Formula & Symmetry & Case & Theory & Remark & A in the step energy per length β(w) = β$_0$ + A/w² (w = terrace width) [meV Å] \\
\hline
Ti & P63/mmc & open step along [1-100] on the (0001) surface, unreconstructed, one layer high & LDA on rescaled PBEsol geometries & not checked against measurements; fitted to a few narrow terraces & 344 \\
W & Im$\bar{3}$m & [1$\bar{1}$0] step on the (110) surface, 1 ML high, unreconstructed & DFT (PBEsol) & not checked against measurements; not resolved from the numerical error & -157 \\
NiSi2 & - & A step (close-packed, with a square microfacet) on the (111) surface, fluorite structure, unreconstructed, one layer high & RPBE on rescaled PBEsol geometries & not checked against measurements; not resolved from the numerical error & -787 \\